Formula, Space group, Case, Method, Remark, Result
clean AlN(000-1) with a 2×2 Al-adatom reconstruction, -, "reaction N2H4(g) → N2H3* + H* (dissociative adsorption; N2H3 goes to the Al adatom and H to the N rest atom) at an adatom and the nearest rest atom (bare Al and bare N), cell cross-section 1.00 nm² parallel to the surface", transition-state theory on ωB97M-V//r²SCAN+rVV10, r2SCAN+rVV10 missed its lab check on barriers, log10 k_ads→TS (k in s⁻¹) at 1100 °C 10.4; log10 k_ads→TS (k in s⁻¹) at 1350 °C 10.7; log10 k_ads→TS (k in s⁻¹) at 1600 °C 11.0
B3 AlAs, -, "pair made of an As vacancy and Te incorporated on the As sublattice, lowest-energy configuration for each charge state", r2SCAN meta-GGA, the pair may not be bound; not checked against measurements, "relaxation volume ΔV_rel of the +2 charge state, Fermi energy at the valence band edge 3.6 Å³; relaxation volume of the defect with charge +2, electron chemical potential at the CBM -2.7 Å³; minimum dE_f/dε over defect orientations for biaxial tensile strain in the (001) plane, q = +2, E_F at the VBM -37 meV/%; (dE_f/dε_∥)_max over orientations, (001) biaxial strain, tension positive, q = +2, E_F = E_VBM 19 meV/%; strain derivative of the defect formation energy for uniaxial stress along [110] (tensile strain positive), charge state +2, E_F at the VBM, minimum over defect orientations -30 meV/%; max. dE_f/dε over orientations (uniaxial stress ∥ [110], tensile ε > 0, q = +2, E_F = E_VBM) 49 meV/%"
gaseous BCl(NEt2), -, name: chloro(diethylamido)boron, G0W0@ωB97X-D3(BJ)//ωB97X-D3(BJ), not checked against measurements, "binding energy of occupied level 13 counted down from the HOMO, degenerate levels counted once 15.7 eV; binding energy of occupied level 14 counted down from the HOMO, degenerate levels counted once 16.6 eV; binding energy of occupied level 15 counted down from the HOMO, degenerate levels counted once 17.6 eV; binding energy of occupied level 16 counted down from the HOMO, degenerate levels counted once 20.2 eV; binding energy of occupied level 17 counted down from the HOMO, degenerate levels counted once 21.2 eV; binding energy of occupied level 18 counted down from the HOMO, degenerate levels counted once 23.6 eV"
reaction Ni(dmap)2* → Ni(dmap)* + dmap* on Ni/Si-terminated NiSi(010) (axes b < a < c), -, dmap: 1-dimethylamino-2-propoxide, r²SCAN+rVV10//rev-vdW-DF2, this method puts whole depositions too far uphill, "reaction energy E_rxn, non-interacting separate adsorbates -2.44 eV"
the reaction SiH4* + I* → SiH3* + HI* on Si-terminated tetragonal MoSi2(112) precovered with 5.6 I per nm², -, 1.24 nm² cell, rev-vdW-DF2, the surface itself rearranges; the search may have missed a lower arrangement of the layer, "Si-H bond length in the transition state (breaking bond) 1.74 Å; hydrogen-iodine distance in the activated complex (bond being formed) 2.12 Å; abs(ν_imag) at the TS, rigid slab 603 cm^-1; total net Bader charge of the adsorbed species in the TS geometry -0.29 e; ΔZPE‡ (forward) -0.09 eV"
reactant complex of the gas-phase ligand exchange Sn(N(CH3)2)4 + AlCl3 → Sn(N(CH3)2)3Cl + Al(N(CH3)2)Cl2, -, spin multiplicity 1, PW6B95-D3(BJ)//ωB97X-D3(BJ), not checked against measurements, "H_rel (298 K, separated reactants as zero) -191.5 kJ/mol"
O vacancy plus added NH near the interface between amorphous SiO2 and the amorphous InGaZnO4 beneath it, -, 2.2 Å from interface 1 on the amorphous InGaZnO4 side, HSE06 hybrid DFT, one site in one model, "total spin moment in charge state +1 1 Bohr magnetons; largest Hirshfeld-projected spin on any one atom, an N atom, charge state +1 0.77 Bohr magnetons"
amorphous In-Ga oxide (In:Ga = 1:5), -, "O atom (of a hydroxyl; neighbours Ga at 1.90 Å (which has 4 O), Ga at 2.06 Å (5 O); H at 0.977 Å; 0.98 Å from the defect) at interstitial H (charge +1; as a hydroxyl; nearest metals Ga at 2.4 Å, Ga at 2.6 Å, Ga at 2.9 Å, Ga at 2.9 Å and In at 3.1 Å)", LAK on r²SCAN geometries, such values missed their lab check; a learned potential made the glass; includes a lasting rearrangement of the glass, ¹⁷O C_Q 6.31 MHz; EFG asymmetry parameter η 0.66
atomic N adsorbed on Mo(110) precovered with 8.9 Cl per nm², -, 1.12 nm² cell, rev-vdW-DF2, "this method missed its lab check on clean surfaces; the layer rearranges into a higher form than its reference, and a lower one may exist", "E_f (vs. NH3(g), H2(g)) -0.13 eV; E_ads − E_ads(clean surface), positive if weaker 0.81 eV"
amorphous In-Ga-Zn-O (In:Ga:Zn = 1:4:1), -, "H atom (neighbours Zn at 1.73 Å (which has 3 O), Ga at 1.77 Å (4 O); nearest O at 2.51 and 2.59 Å) at an O vacancy holding two H (charge 0; as two H on metals; the missing O was bonded to 1 In, 1 Ga and 1 Zn; nearest metals Zn at 2.1 Å, Ga at 2.2 Å, In at 2.6 Å, Ga at 2.8 Å and Zn at 3.1 Å)", HSE06 on r²SCAN geometries, "such values missed their lab check, which had only other elements; a learned potential made the glass", quadrupolar coupling C_Q(²H) 0.073 MHz; EFG asymmetry parameter η 0.06
Ru, P63/mmc, "cleavage through a sheet of Ta on Ru sites in the (0001) plane, 3.95 Ta per nm² or 1 per 4 primitive cells of the plane, neutral cell, cut between atomic planes 2.13 Å apart", RPBE on rescaled r²SCAN geometries, not checked against measurements, relaxed work of separation W_sep (both surfaces combined) 4.86 J m-2
wurtzite GaN, -, "pair made of an interstitial Be atom and B incorporated on the Ga sublattice, lowest-energy configuration for each charge state", DD-r²SCAN, not checked against measurements, "relaxation volume ΔV_rel of the +2 charge state, Fermi energy at the valence band edge -1.8 Å³; relaxation volume of the defect with charge +2, electron chemical potential at the CBM 10.3 Å³; biaxial strain coefficient of the formation energy ((001) plane, tensile strain positive) in charge state +2, Fermi energy at the valence-band maximum -58 meV/%; strain derivative of the defect formation energy for uniaxial stress along [100] (tensile strain positive), charge state +2, E_F at the VBM, minimum over defect orientations -48 meV/%; max. dE_f/dε over orientations (uniaxial stress ∥ [100], tensile ε > 0, q = +2, E_F = E_VBM) 38 meV/%"
surface reaction RuO4* → RuO3* + O* on the (110) face of CsCl-type RuSi with mixed Ru–Si termination and 4.1 preadsorbed N(CH3)2 per nm², -, 0.97 nm² of surface per periodic cell, harmonic transition-state theory on optB88-vdW//rev-vdW-DF2, "the same calculation in rev-vdW-DF2 missed its lab check on clean surfaces' barriers; the surface itself rearranges; the layer rearranges into a higher form than its reference, and a lower one may exist; only an estimate, as no saddle converged; may be too fast, as any rise to the separated fragments isn't counted", "base-10 logarithm of the reaction probability per incident gas molecule at 300 °C, if not blocked by the layer 0.0"
non-crystalline SiO2 of normal mass density from a bond-switching simulation, -, "one Cl2 molecule, at one cell's bottleneck, in a ring of 7 Si and 7 O atoms, centred 2.54 Å from the nearest atom of the undisturbed glass, closest contact Cl to O 2.61 Å", transition-state theory on r²SCAN+rVV10, not checked against measurements; the glass is a bond-switching model; may hold only below about 10^4 Pa; uncertain by an order of magnitude or more; a real film may be far more permeable, "log10 permeability coefficient (mol m⁻¹ s⁻¹ Pa⁻¹) for that cell at 25 °C, dilute gas -38.8"
amorphous indium zinc oxide with an atomic In:Zn ratio of 2:1, -, "Zn atom (bonded to 4 O; 2.60 Å from the defect) at interstitial H (charge -1; as a hydroxyl; nearest metals Zn at 2.4 Å, Zn at 2.6 Å, In at 2.7 Å, In at 2.8 Å and In at 2.8 Å)", r2SCAN meta-GGA, "such values missed their lab check; a learned potential made the glass; it may ionize in a larger cell; metals trap two of the electrons, and in HSE06 such forms are almost never as stable as charge +1", C_Q(⁶⁷Zn) -21.9 MHz; EFG asymmetry parameter η 0.44
"Si0.5Ge0.5(100), with OH on each dimer's Si and H on its Ge, on alternate sides of the row", -, "band of the Ge-H stretch of GeH bonded to three Si (one mode per cell) at the reacting site before the step O-H* + SiMe3(NMe2) → O-SiMe3* + HNMe2, cell covering 1.2 square nanometres", DFT (PBEsol), "not checked against measurements; one random arrangement of the alloy; rough, from few k-points", IR intensity per cell summed over both in-plane directions 80 km/mol
gas-phase reaction [ZnMe(OH)]2 → 2 ZnMe(OH), -, -, ωB97M-V//PBE0-D3(BJ), not checked against measurements, Gibbs free energy of reaction at 700 K and 1 bar 20 kJ/mol
"HF on θ-CuAl2(101), Al/Cu termination", -, -, rev-vdW-DF2, this method missed its lab check, energy of adsorption (negative = exothermic) -0.26 eV
HfZrO4, Pc, "pair made of Ti incorporated on the Hf sublattice and Al incorporated on the Hf sublattice, atomically ordered alloy, global-minimum geometry for each charge state q", r2SCAN meta-GGA, the pair may not be bound; the supercell may bias an open shell's anisotropy; not checked against measurements, "biaxial strain coefficient of the formation energy ((001) plane, tensile strain positive) in charge state -3, Fermi energy at the valence-band maximum -41 meV/%; first derivative of the defect formation energy with respect to tensile strain, [100] uniaxial stress, q = -3, Fermi level pinned at the top of the valence band 15 meV/%"
aqueous cleavage of the Si-N bond of Si(OPO(OH)2)(OH)2-NHSiH3 (a cluster model of nitride in phosphoric acid) by HF2⁻ with NH4⁺, -, "microsolvated by 3 additional H2O, c(preassociated etchant) = 1 mol/L, associative path", ωB97M-V/SMD//B3LYP-D4, this method missed its lab check; the change with temperature is unreliable; ωB97M-V's Si-N barriers are far below those from measured etch rates, ΔG‡ at 80 °C (maximum rise in G from the reactants or any prior minimum) 32.7 kJ/mol; log10 of the Eyring rate constant per bond (s⁻¹) at 80 °C and 1 M preassociated etchant 8.0
hexagonal TiB2, P6/mmm, "Mg dissolved, chemical-potential range limited by precipitation of the pure elements or by vacancies forming spontaneously, without other compounds as competing phases", RPBE on r²SCAN geometries, the same calculation in r2SCAN missed its lab check; may not be converged with the cell's size; this route is in doubt, "activation energy for Ti-vacancy-mediated diffusion at equilibrium under Ti-rich conditions, referenced to the most stable site 10.52 eV; equilibrium E_a for Ti-vacancy-assisted diffusion from the ground-state site, B-rich 7.42 eV"
amorphous In-Ga-Zn-O (In:Ga:Zn = 3:2:1), -, "O atom (bonded to 1 In and 1 Ga; to 2 In and 1 Ga without the defect; 1.60 Å from the defect) at interstitial H (charge -1; as a hydroxyl; nearest metals Ga at 2.3 Å, Ga at 2.5 Å, In at 2.6 Å, In at 3.1 Å and In at 3.2 Å)", HSE06 on r²SCAN geometries, "such values missed their lab check; a learned potential made the glass; metals trap two of the electrons, and in HSE06 such forms are almost never as stable as charge +1; includes a lasting rearrangement of the glass", ¹⁷O C_Q 4.64 MHz
decomposition of adsorbed AlCl3 to adsorbed AlCl2 and adsorbed Cl on aluminum-terminated Al3Ta(110) with 17.2 preadsorbed aluminum atoms per square nanometer, -, 1.4 nm² of surface per periodic cell, harmonic transition-state theory on r²SCAN+rVV10//rev-vdW-DF2, "the same calculation in rev-vdW-DF2 missed its lab check on clean surfaces' barriers; the saddle has no imaginary mode on a rigid slab; may be too fast, as any rise to the separated fragments isn't counted", log10 of the forward rate constant in s⁻¹ at 200 °C 8.3; log10 of the forward rate constant in s⁻¹ at 300 °C 9.1; log10 of the forward rate constant in s⁻¹ at 400 °C 9.7; log10 of the reactive sticking coefficient at 300 °C 0.0
"CH3CH* → CH3C* + H* on η2-CuAl(001) (Al/Cu-terminated, axis convention b < c < a)", -, -, r²SCAN+rVV10//rev-vdW-DF2, the same calculation in rev-vdW-DF2 missed its lab check, activation energy (E_a) relative to the adsorbed reactant state 1.52 eV